[PBE] tetragonal ordered Hg₀.₅Zn₀.₅ in P4/mmm (remark: without LO-TO splitting): highest zone-center phonon = 87 cm⁻¹
[MACE-MPA-0+D3(BJ) (machine-learned potential)] rhombohedral AuAgO₈I₂ in R3m (remark: without LO-TO splitting): highest zone-center phonon = 757 cm⁻¹